Simulation summary

Compound & Symmetry & Theory & Energy of formation [eV per atom] \\
\hline
Mg4NbO5 & I4/m & HSE06 hybrid DFT & -2.3 \\